Calculated properties

[TeO2F(OH)3]²⁻(aq), S = 0 state in an octahedral environment by B3LYP-D4/C-PCM with no outer waters → length of the Te–F bond 2.052 angstrom, shortest bond length from Te to oxo 1.864 Å, longest bond length from Te to oxo 1.877 Å, min. bond length (Te-OH) 2.025 angstrom, longest Te–OH bond 2.035 angstrom